Formula; Symmetry; Theory; Result
RbKNaAs; P63mc; LDA; computed lowest direct bandgap 0.268 eV
Y4C2SbAs; P-6m2; PET-OMat-S (machine-learned potential); lowest optical-branch frequency at the BZ center (negative for an imaginary mode) 54.38 cm^-1
BiSAt; P2_1/m; HSE06; computed lowest direct bandgap 2.315 eV
GaAl3N3P; Amm2; GGA-PBEsol; atomic volume 12.7 Å^3/atom